DFT results

* TiNbRu4Al2 (Pmm2, #25): PET-OMat-S (machine-learned potential) incompressibility 184 GPa
* Sn4GeC3 (P-43m, #215): MACE-MPA-0 (machine-learned potential) incompressibility 102 GPa
* S (elemental sulfur) (P3_121, #152): DFT (PBE) incompressibility 7 GPa; vs expt.: S (orthorhombic, Fddd): bulk modulus = 7.7 GPa
* ZB gallium monoarsenide: RPBE+D3 incompressibility 66 GPa; vs expt.: bulk modulus = 75.4 GPa (single crystal, 298 K, from single-crystal elastic constants)
* PtIn2 (I4/mcm): r2SCAN meta-GGA incompressibility 105 GPa
* YbNi2SiGe (I4mm, #107): PET-OMat-S (machine-learned potential) incompressibility 130 GPa
* B2 TiZn (Pm-3m): DFT (PBEsol) (remark: doubtful) incompressibility 134 GPa
* InGaPSb (Pmm2, #25): MACE-MPA-0 (machine-learned potential) incompressibility 53 GPa
* TaMoGe2Si2 (Cm, #8): PET-OMAD-S (machine-learned potential) incompressibility 172 GPa
* CdI2-type vanadous chloride: PET-OMat-S+D3(BJ) (machine-learned potential) (remark: not the ground state) incompressibility 19 GPa; vs expt.: bulk modulus = 22.5 GPa
* ScSbSe2Te (R3m, #160): DFT-LDA incompressibility 46 GPa
* NaLaZr2O6 (P4/mmm, #123): SevenNet-0 (machine-learned potential) incompressibility 162 GPa